[vdW-DF-cx] ordered Mg0.75Zn0.25F2 [Immm] (remark: doubtful: it includes the strain energy of another functional's geometry): energy of mixing ΔE_mix (reference states: MgF2 and ZnF2, both in space group P42/mnm) = 1.272 meV/atom